First-principles data

[RPBE//r2SCAN+rVV10] a-SiO2 with 4.1 OH/nm², etch step (*O)SiF3 + HF(g) + HF(g) → *OH + HF(g) + SiF4(g) (HF breaking the last Si-O back bond, with a second HF as the proton's relay; once the site has reacted with 2 HF), initial Si site coordination: 3 F at 1.56/1.57/1.57 Å + 1 O at 1.60 Å, A_cell = 1.45 nm² (remark: not checked against measurements; one patch of a glass that a learned potential made; one site of one small amorphous model; the surface is metastable, as it has a lower form): co-adsorption energy of both molecules before reaction (negative if bound) = -0.34 eV, ΔE_r from isolated reactants to desorbed products = -0.32 eV, energy of the separated products relative to the separated reactants, at the most favourable site found = -0.47 eV, reaction energy before product desorption, relative to the separated reactants = -0.46 eV